DFT results

Formula; Space group; Case; Theory; Remark; Result
orthorhombic Au5Mn; Cmmm; -; DFT-PBEsol; -; magnetization M 0.72 Bohr magnetons per atom
tetragonal Nb4NiRu5Ti2; I4/mmm; -; DFT-r2SCAN; -; calculated E_gap 0.00 eV
tetragonal MnSnSr; P4/nmm; fixed BaMnSn cell; DFT (LDA); -; max. atomic spin moment ms 4.131 Bohr magnetons
cubic NbRh4Sc; F-43m; -; vdW-DF-cx; -; electronic density of states near the Fermi level (within about 0.2 eV) 1.255 states/eV per atom
rhombohedral S2Te; R-3m; -; DFT (LDA); -; V/N 23.5 A^3/atom
V7Cr; P-4m2; -; DFT-PBEsol; -; V/N 13.0 A^3/atom
K2MgH3F; Immm; -; DFT-r2SCAN; -; longest F bond length in the first coordination shell 2.029 Å
triclinic Cu2HgSSeSnTe2; P1; -; DFT-PBEsol; -; bulk modulus B0 59 GPa
triclinic AsCa4P11; P1; -1% (100) biaxial strain; DFT-PBEsol; doubtful; static dielectric constant κ 21.5
LiNbO3-type GeO3Zn; R3c; +1% strain applied along the [11-20] axis; DFT-r2SCAN; without LO-TO splitting; highest phonon wavenumber at q = 0 (without LO–TO splitting) 746 cm-1
monoclinic Ga2InN2Sb; Cm; -; DFT-r2SCAN; -; ⟨dNN⟩ (N site, 4-fold coordination) 2.075 Å
rhombohedral AlBrFI; R3m; fixed ScFBrI cell; HSE06+D3; -; calculated E_gap 2.10 eV
orthorhombic Ag2Te; Cmcm; -; DFT-r2SCAN; doubtful; lattice parameter a 4.706 Å
monoclinic B2CMg2; C2/m; -; DFT-PBEsol; -; "electronic density of states near the Fermi level (within about 0.4 eV) 0.150 states/eV per atom; G_VRH 21.69 GPa; isotropic Young's modulus in the Voigt–Reuss–Hill (VRH) scheme 59.25 GPa; maximum phonon frequency at Γ (simulation cell) 1525 cm-1; Voigt-Reuss-Hill Poisson ratio ν_VRH 0.365; speed of sound (longitudinal, polycrystalline) 7.008 km s⁻¹"
BaRh3B2; P6/mmm; -2% biaxial strain in the (0001) plane; DFT-r2SCAN; -; "electronic density of states near the Fermi level (within about 0.2 eV) 0.372 states/eV per atom; E_strain 14.47 meV per atom; average in-plane normal stress (+ tensile, − compressive) -8.262 GPa"
monoclinic HfMo2O8; C2/c; under biaxial strain of +2% in the (001) plane, other dimensions fixed; DFT-r2SCAN; -; static dielectric constant κ 14.4
TeAsF; P3m1; -; r2SCAN+D3(BJ); without LO-TO splitting; highest phonon wavenumber at q = 0 (without LO–TO splitting) 261 cm-1
trigonal Hf4S6Se4Ti; P3m1; +1% uniaxial deformation along [1-100], cell otherwise fixed; rVV10; -; lowest zone-center optical phonon frequency (negative if imaginary) -32.19 cm-1
cubic GeTe; -; -; optB88-vdW; doubtful: it includes the strain energy of another functional's geometry; E − E(R3m) 17.91 meV per atom
tetragonal AuHf2Rh; P4/mmm; fixed Hf2RhZn cell; DFT-r2SCAN; -; "electronic density of states near the Fermi level (within about 0.2 eV) 0.840 states/eV per atom; ⟨vF⟩ 5.123 10⁵ m/s"
cubic CuPd2Zn; Fm-3m; +0.8% (110) biaxial strain; DFT-HSE06; -; calculated E_gap 0.00 eV
monoclinic SSc2Se3Y2; Pm; -; DFT-HSE06; -; enthalpy of formation -1.96 eV atom⁻¹
orthorhombic Mg2O7SrZr2; Imm2; -; DFT-PBEsol; -; "lowest zone-center optical phonon frequency (negative if imaginary) 33.71 cm-1; ⟨ε∞⟩ 4.291; polarization-averaged long-wavelength refractive index 2.071"
SrZrF6; Fm-3m; -; DFT-HSE06; -; bulk modulus B0 50 GPa